## orthorhombic ErGdSe3 (space group Pnma)
PBE+U results
heat of formation: -2.12 eV atom⁻¹

## Cd5S2Se3 (space group I-4m2)
PBE results
mean atomic volume: 28.3 A^3/atom